| crystal | symmetry | functional | result |
|---|---|---|---|
| ScIrTe | F-43m | HSE06 | theoretical smallest valence-to-conduction band separation at the same k-point 0.12 eV |
| KCdSb | P4/nmm | r²SCAN+rVV10 | mean atomic volume 31.4 Å³/atom |
| TlBiO₂ | P2/c | HSE06 | formation energy per atom -0.90 eV per atom |
| Tl₂Cu₂Se₃ | I4/mmm | isotropic Eliashberg theory in PBEsol | isotropic Migdal–Eliashberg critical temperature 1.0 K |